Computed values

La5Pd2Au5 (C2/m)
functional: r²SCAN
permittivity at 633 nm (ε1): -6.0
permittivity at 633 nm (ε2): 11

WPt6In (P4/mmm)
functional: r²SCAN
electrons per atom (filled shells, In 5p): 2.2
band centre from the Fermi level (filled shells, In 5p): -5.06 eV